At the DFT (r2SCAN) level, Co2NiP (space group I-4) shows a nearest neighbours (Co–P) of 2.20 Å and a nearest neighbours (Ni–P) of 2.20 Å.
At the DFT (r2SCAN) level, Ra2OsO6 (space group Fm-3m) shows a calculated least direct gap of 1.48 eV and a calculated band gap with spin-orbit coupling of 1.43 eV.
According to r²SCAN+U, MgFeScO4 (space group Imma) has an electron mass (along a) of 3.9 m_e and an electron mass (along b) of 4.6 m_e.
According to DFT (r2SCAN), Ni8In2As (space group P4/mmm) has a plasma frequency of 2.84 eV, a rms Fermi velocity of 2.42 ×10⁵ m/s, a resistivity times mean free path of 19.3 ×10⁻¹⁶ Ω m², a lowest plasma frequency of 2.77 eV, a highest plasma frequency of 2.87 eV and a resistivity times mean free path along best axis of 18.0 ×10⁻¹⁶ Ω m².
According to DFT (r2SCAN), Rb2CdNpO6 (space group Fm-3m) has a unscreened plasma energy of free electrons of 1.86 eV, a lowest plasmon of 1.10 eV, a width of clear window above plasmon of 1.21 eV, a sunlight absorbed by an opaque piece of 78 %, a daylight through a 10 nm film of 84 % and a mean interband ε2 from 800 to 2500 nm of 2.5.
At the DFT (r2SCAN) level, Dy4NiGa12 (space group Im-3m) shows an electrons per atom (filled shells, Ga 4p) of 2.0 and a band centre from the Fermi level (filled shells, Ga 4p) of -3.49 eV.
According to r²SCAN+rVV10, Ca3MgP (space group P21/m) has an elastic constant (C44) of 28.0 GPa, an elastic constant (C55) of 21.4 GPa, an elastic constant (C66) of 14.8 GPa, an elastic constant (C15) of 2.0 GPa, an elastic constant (C25) of -0.8 GPa and an elastic constant (C35) of -0.5 GPa.
According to DFT (r2SCAN), NiAsS (space group P21/c) has a mean Bader charge (Ni) of 0.40 e, a mean Bader charge (As) of 0.22 e and a mean Bader charge (S) of -0.61 e.
At the DFT (r2SCAN) level, Sr13Al14 (space group C2/m) shows a states at the Fermi level per eV per atom of its element (Sr 4d) of 0.36 and a states at the Fermi level per eV per atom of its element (Al 3p) of 0.36.
According to DFT (r2SCAN), KPu2F6 (space group I4/mmm) has a states at Fermi level with spin-orbit coupling of 0.88 per eV per atom.
According to DFT (r2SCAN), TlLu2CuS4 (space group Cmcm) has a volume of 21.9 Å³/atom.
At the r²SCAN+U level, Li4NiMn3(PO4)4 (space group Pm) shows a nearest neighbours (P–O) of 1.52 Å, a nearest neighbours (Ni–O) of 2.05 Å, a nearest neighbours (Li–O) of 2.07 Å and a nearest neighbours (Mn–O) of 2.12 Å.
According to DFT (r2SCAN), Ti4GeAsN2 (space group P-6m2) has a formation energy of -1.35 eV/atom.
According to DFT (r2SCAN), LiCuPu2O2Se2 (space group P-4m2) has a magnetisation of 0.84 T.
At the r²SCAN+rVV10 level, Rb2LiCaCl5 (space group Cmc21) shows a volume of 27.9 Å³/atom.
At the DFT (r2SCAN) level, CaZr4N5 (space group Immm) shows a formation energy of -1.85 eV/atom.
According to DFT (r2SCAN), Sr2NpVO6 (space group P21/c) has an elastic constant (C44) of 72.1 GPa, an elastic constant (C55) of 61.7 GPa, an elastic constant (C66) of 67.3 GPa, an elastic constant (C15) of 1.1 GPa, an elastic constant (C25) of -0.5 GPa and an elastic constant (C35) of 3.5 GPa.
According to DFT (r2SCAN), Au5Zn2 (space group C2/c) has a mean Bader charge (Au) of -0.27 e and a mean Bader charge (Zn) of 0.68 e.
According to r²SCAN+rVV10, Sn4SiS6 (space group Cc) has a mean Bader basin volume (Sn) of 26.8 Å³, a mean Bader basin volume (Si) of 5.6 Å³ and a mean Bader basin volume (S) of 30.8 Å³.
At the r²SCAN+rVV10 level, C6H9N15O4 (space group P-1) shows an electrons per atom (filled shells, N 2p) of 3.1 and a band centre from the valence band top (filled shells, N 2p) of -5.80 eV.
According to DFT (r2SCAN), VNiPt (space group Pmmm) has a permittivity at 633 nm (ε1) of 6.9 and a permittivity at 633 nm (ε2) of 44.
At the r²SCAN+rVV10 level, C8H5F3N2O (space group P-1) shows an electron mass (at 12° from [110]) of 3.3 m_e, an electron mass (at 17° from the normal to the ab plane) of 18 m_e and an electron mass (at 12° from [1−10]) of 42 m_e.
At the r²SCAN+rVV10 level, Co2PdTa4S12 (space group C2/m) shows a nearest neighbours (Co–S) of 2.25 Å, a nearest neighbours (Pd–S) of 2.33 Å and a nearest neighbours (Ta–S) of 2.39 Å.
According to DFT (r2SCAN), LaPt3Zn2 (space group P6/mmm) has a unscreened plasma energy of free electrons of 4.91 eV, a least unscreened plasma energy over polarisations of 3.66 eV, a lowest plasmon of 12.22 eV, a plasmonic quality −ε1/ε2 at 633 nm of 0.12, a sunlight absorbed by an opaque piece of 37 % and a daylight through a 10 nm film of 24 %.